DFT results

At the r2SCAN+rVV10 level, KB4N4 [P-6m2, hexagonal] shows a net magnetization of 0.00 μB per atom. At the r²SCAN level, the WO3(10-10) surface [P6, hexagonal] shows a surface energy σ of 1.07 J m-2. At the SCAN level, HfIr3H [Pm-3m, cubic] shows a net magnetization of 0.00 μB per atom. At the r²SCAN level, SrBiO2I [Cmcm, orthorhombic] shows a band gap temperature coefficient near 300 K at fixed lattice (r2SCAN phonons) of -0.528 meV/K. At the r2SCAN+rVV10 level, Li2PdSn [F-43m, cubic] shows an atomic volume of 15.7 A^3/atom. According to r²SCAN, TiW3P4 [P-6m2, hexagonal] has a ΔHf of 0.43 eV atom⁻¹. At the HSE level, BaHo2PdO5 [P4/mbm] (remark: 4f levels left out) shows a calculated band gap of 3.85 eV. According to r²SCAN, YTiRuO6 [P21/m, monoclinic] has a largest atom-resolved magnetic moment of 1.32 μ_B, a μ_0M_s of 0.00 T and a min(E_non-FM) − EFM of -38 meV per magnetic atom. According to r2SCAN+rVV10, SiTeS [I212121, orthorhombic] has a bulk modulus B0 of 26 GPa. At the HSE level, K4Pr2Se3S4 [P2, monoclinic] (remark: 4f levels left out) shows a calculated band gap of 1.65 eV. According to r²SCAN, PbZnO2 [Pbca] has a bulk modulus B0 of 53 GPa. At the r2SCAN+rVV10 level, Cs2PdSe16 [P-4b2, tetragonal] shows an atomic volume of 29.6 A^3/atom. At the r²SCAN level, La4Ta4W5O27 [P-3c1, trigonal] shows a D_calc of 8.07 g/cm^3, a decomposition energy (negative if stable) of 100 meV atom⁻¹, a cohesive energy (E_coh) of 6.99 eV atom⁻¹ and a total density of states (TDOS) at EF of 0.27 per eV per atom. According to r2SCAN+U, CaMnO3 [Cmcm] has an atomic volume of 10.3 A^3/atom. At the Boltzmann equation in PET-MAD, on a structure that the potential relaxed and DFT didn't level, ZnSb2O6 [P42/mnm, tetragonal] (temperature: 300) shows an off-diagonal fraction κOD/κL at 300 K (phonon Boltzmann transport, MLFF) of 2.06 %, a proportion of heat-carrying phonon scattering due to 4-phonon interactions at 300 K (Peierls-Boltzmann equation, machine-learning force field) of 5.7 %, a phonon mean free path at 50% cumulative lattice thermal conductivity at 300 K (BTE, machine-learning potential) of 55.6 nm, a κph(300 K) along a from Boltzmann transport with a machine-learned force field of 18.17 W/m·K, a b-axis lattice thermal conductivity at 300 K (machine-learned interatomic potential, phonon BTE) of 18.17 W/m·K and a c-axis κ_lat at 300 K from Boltzmann transport with a machine-learned force field of 18.05 W/m·K. According to r²SCAN, Bi24V2O41 [P222, orthorhombic] has an atomic volume of 16.2 A^3/atom. At the r²SCAN level, the Zn3BeSe4(211) surface [P-43m, cubic] shows a surface energy σ of 0.66 J m-2. At the r2SCAN+rVV10 level, pyrochlore Pr2Sn2O7 shows a ΔHf of -2.83 eV atom⁻¹. At the r2SCAN+rVV10 level, YAlS3 [Pnma, orthorhombic] shows a calculated Eg (direct) of 2.94 eV. At the r²SCAN level, TiTaO4 [Cmmm, orthorhombic] (remark: the magnetic order is undecided) shows a largest atom-resolved magnetic moment of 0.61 μ_B, a μ_0M_s of 0.00 T, a modulus of the electron spin polarization P(EF) of 0.00 % and a min(E_non-FM) − EFM of -2 meV per magnetic atom. According to the Boltzmann equation for a metal (on r2SCAN's electron-phonon coupling, with PBEsol's spin-orbit correction), RhPd2Sn4 [R-3m] (spin-orbit: if heavy) has a phonon-limited electrical resistivity at 300 K (r2SCAN, including any spin-orbit correction) of 11.79 micro-ohm cm, a ρph(300 K) along the most conductive axis of 9.35 micro-ohm cm, an electrical resistivity anisotropy ratio (max/min) of 2.65, an electron mean free path λ at 300 K (r2SCAN, with any SOC correction) of 10.8 nm, a r2SCAN Drude scattering time τ of electrons at 300 K, including any SOC correction of 11.0 fs and a line resistivity at 8 nm linewidth and 300 K (square cross-section, r2SCAN with any spin-orbit coupling correction) of 20.4 micro-ohm cm. At the anisotropic Eliashberg theory in r2SCAN level, Ga3S4 [P-3m1, trigonal] (spin-orbit: if heavy) shows a Tc (anisotropic Eliashberg, r2SCAN, any SOC correction included) of 8.2 K. According to r2SCAN, for the best-conducting or the mean polarisation, Cs8Po [I4/m, tetragonal] (wavelength: 555, thickness: 200) has a lowest plasmon energy (best-conducting or mean polarization) of 1.93 eV. At the r²SCAN level, TiRuIr6 [Fm-3m, cubic] shows a rigidity modulus of 227 GPa and a Young's modulus E of 558 GPa.